Calculated properties

hybrid DFT (HSE06) gives BeTa [Cmcm] (remark: doubtful: it includes the strain energy of another functional's geometry) a formation energy of -0.23 eV atom⁻¹.
DFT (r2SCAN) predicts that CdInLa2 [P4/mmm] has a formation energy of -0.51 eV atom⁻¹.
PET-OMat-S (machine-learned potential) gives BaCaGe2Zn2 [P-3m1] a formation energy of -0.51 eV atom⁻¹.
DFT (r2SCAN) gives CY2 electride a formation energy of -0.47 eV atom⁻¹.